gas-phase dissociative ionization e⁻ + GaMe3(NH3) → GaMe3 + NH3⁺ + 2 e⁻ by ωB97M-V//ωB97X-D3(BJ) (remark: not checked against measurements) -> minimum energy thermochemically required for the reaction at 0 K 10.77 eV
the gas-phase dissociative electron attachment e⁻ + RuCpEt(CO)2 → RuEt(CO)2 + Cp⁻ by ωB97M-V//ωB97X-D3(BJ) (remark: not checked against measurements) -> minimum energy thermochemically required for the reaction at 0 K 1.96 eV
the gas-phase ion-pair formation e⁻ + RuH2Cl → RuH2⁺ (rearranged) + Cl⁻ + e⁻ by CCSD(T)//ωB97X-D3(BJ) (remark: not checked against measurements; a species has a lower, rearranged form) -> minimum energy thermochemically required for the reaction at 0 K 7.30 eV
gas-phase dissociative ionization e⁻ + Sn(O)Me → SnO⁺ + CH3 + 2 e⁻ by ωB97M-V//ωB97X-D3(BJ) (remark: not checked against measurements) -> minimum energy thermochemically required for the reaction at 0 K 10.07 eV